Q: What does HSE give for a Si dangling bond (backed by two N and one O) near the interface of Si2N2O on Si(001) (3.5 Å into the amorphous Si2N2O from interface 1, total charge 0, reaction: Si• + H2 → Si-H + H) (remark: one path at one site in one model; not checked against measurements)?
A: The energy of the initial state relative to the neutral dangling bond alone and H2 in the gas is 0.65 eV, the energy of the transition state relative to the neutral dangling bond alone and H2 in the gas is 0.89 eV, the energy of the final state relative to the neutral dangling bond alone and H2 in the gas is 0.81 eV and the reaction energy from separated reactants to separated products is 0.45 eV.

Task: estimate the DD-PBE0 result for a H2 molecule at an interstitial site in amorphous InGaZnO with an In:Ga:Zn ratio of 4:1:1 (remark: a learned potential made the glass; not checked against measurements).
Answer: standard deviation over sites beside voids of the lowest single-hop barrier (charge 0, from H2 to one H on metal and a hydroxyl) 0.21 eV and standard deviation over sites beside voids of the lowest single-hop barrier (charge 0, H2 moves to another place) 0.59 eV